Q: What does a mean-field microkinetic model on optB88-vdW//rev-vdW-DF2 (worse than guessing on published processes) give for thermal atomic layer deposition of Ru on Ru(0001) using RuF5, CH3CH2I and H2, pulsed in that order (doses: 10 Pa for 2 s then 100 Pa for 10 s then 100 Pa for 10 s, with 5 s purges) (remark: this model missed its lab check; self-limited growth; the outcome rests on a by-product's vapour pressure, which is very unsure)?
A: The net Ru growth per cycle at 200 °C is 0.92 atoms/nm².